First-principles data

[r2SCAN+SOC] BeZnTe2 (Cm), neutral Te vacancy defect (site 1 of 4), 32-atom supercell, elemental reference states (remark: doubtful: it includes the strain energy of another functional's geometry): energy of formation = 3.45 eV
[GGA-PBEsol] stannite Ag2CdSnS4, As atom occupying a S lattice site, on 1 of 16 sublattice sites: substitutional energy = 1.38 eV